DFT results

We ran transition-state theory on rev-vdW-DF2//r2SCAN+rVV10 on tricarbonyl(2,3-dimethylbutadiene)ruthenium adsorbed on a full inhibitor layer of acetylacetone (enol) (bound by Hacac → C5H7O2* + ½ H2; 2.5 per nm²), less one molecule per cell, on clean Ru(0001) (1.57 nm² surface unit cell, gas-phase pressure of 10 Pa) (remark: not checked against measurements; it binds more strongly between the inhibitors; the inhibitors move aside, over an unknown barrier; with estimated vibrations) and found that its log10 of the equilibrium fractional coverage by the intact molecule, ignoring reactions (250 °C) is -9.4.

We ran ωB97M-V//r2SCAN+rVV10 on (dimethylamino)trimethylsilane adsorbed on GaN(0001) with 3/4 ML OH and 1/4 ML H2O on the top-layer Ga atoms (1.05 nm² supercell) (remark: not checked against measurements; the polar slab has an unscreened field; the slab has a lower form) and found that its molecular adsorption energy (negative if bound) is -0.66 eV.

We ran HSE06 on r2SCAN+rVV10 geometries on a 5-layer stack of WS2 in AbA BcB CaC BcB CaC stacking (site order: bottom to top, uppercase = anion) (remark: not checked against measurements) and found that its calculated band gap is 1.65 eV.

When aluminum replacing silicon at the carbon-core 30° Shockley partial basal dislocation in SiC in P63mc, #186 (4H polytype, Burgers vector 1/3⟨1-100⟩, line along ⟨11-20⟩, glide plane (0001), core structure: glide set, with its core atoms paired along the line, one defect per 12.3 Å of line) is calculated with r2SCAN (remark: this method missed its lab check in Si), the binding energy to the dislocation (positive if they attract, charge -1) is 0.37 eV.

We ran PBEsol ΔSCF on HSE06 geometries on an O atom (bonded to 2 Si at 1.63 to 1.64 Å with an angle of 139°; 2.6 Å from the defect's centre; 1.4 Å into the amorphous Si4O5N2 from the interface) at an O vacancy (charge 0; 1.3 Å into the amorphous Si4O5N2 from the interface) in a stack of Si4O5N2 on Si(001) (remark: atoms' shifts narrowly missed their lab check; one small model of the interface) and found that its core-level O 1s binding-energy shift (relative to the same atom without the defect) is -0.25 eV, its initial-state part of the O 1s shift (relative to the same atom without the defect) is -0.08 eV and its final-state (screening) part of the O 1s shift (relative to the same atom without the defect) is -0.17 eV.

We ran RPBE//rev-vdW-DF2 on the reaction Ni(CH2CHCH2)* + H* → Ni* + CH3CHCH2* on Si-terminated NiSi2(111) (remark: the saddle is only one stage's, and another may be higher; DFT didn't follow the whole path) and found that its activation barrier from the separately adsorbed reactants is 2.07 eV.

We ran r2SCAN+rVV10 on the reaction Si-Si + HF → Si-F + H-Si of one molecule with one Si-Si bond in hydrogenated amorphous silicon, with 10% H (modelled as H12Si108) (mean over 2 typical bonds) (remark: barely checked against measurements; a learned potential made the glass; some cells of the glass have a lower form; probably about 0.2 eV too low, to judge by coupled cluster on molecules; many such bonds gave no path) and found that its transition-state energy (relative to the free gas and the empty glass) is 1.44 eV.

We ran r2SCAN+rVV10 on an O atom (bonded to C, and to Si and Ti of the surface) of intact adsorbed acetone on bare C54-TiSi2(001) (coverage 0.64 per nm²) (remark: the thin slab distorts; the surface is metastable, as it has a lower form) and found that its bond length O-C is 1.47 Å, its bond length O-Si (to the surface) is 1.80 Å, its bond length O-Ti (to the surface) is 2.22 Å and its height above the adsorbate-free surface's top heavy atom is 1.4 Å.

We ran HSE06 on the Ti_Hf defect in ordered Hf0.5Zr0.5O2 in Pc, #7 (polar orthorhombic phase, Hf and Zr in alternate (001) planes, charge +2, spin 1, about C1 symmetry, nucleus: Hf with 7 O at 2.11 to 2.22 Å, 3.28 Å from the atom with the most spin) (remark: hardly checked against measurements for such a metal; a lower, rearranged state exists; the isotropic part lacks core polarization) and found that its isotropic ¹⁷⁷Hf hyperfine coupling a is -7.18 MHz and its axial ¹⁷⁷Hf hyperfine coupling b (A∥ = a + 2b) is -0.27 MHz.

When an O atom (neighbours Zn at 1.95 Å (which has 4 O), In at 2.08 Å (5 O), Ga at 2.15 Å (5 O), Zn at 2.18 Å (5 O)) in amorphous oxide with a metal composition of In:Ga:Zn = 2:1:2 (defect-free, melt-quenched sample 2) is calculated with r2SCAN (remark: not checked against measurements; a learned potential made the glass), the initial-state O 1s binding-energy shift (relative to its element's mean in the defect-free film) is -0.60 eV.

When one Re adatom on free-standing graphene with a V2(H)4 divacancy, i.e. one H bonded to each of the 4 rim atoms is calculated with HSE06+rVV10 on r2SCAN+rVV10 geometries (remark: the same calculation in r2SCAN+rVV10 missed its lab check; a lower state that displaces an atom of the sheet isn't counted), the energy relative to an adatom on the pristine sheet (at its deepest site) is -2.48 eV.

We ran HISS on Te on O's site in monoclinic HfO2 in P21/c (on the O site with 4 Hf neighbours at a mean 2.20 Å, net spin 1 μB at charge +3 and 0 μB at charge +2, in a metastable form at charge +2) (remark: it has rearranged away from the named sites; one charge is never the lowest (negative U); this method missed its lab check) and found that its transition level above valence band (+3/+2) is 2.90 eV and its transition level below conduction band (+3/+2) is 3.68 eV.